Computed values

1. BiGaO2Te (I4mm): DFT-LDA volume 17 Å³/atom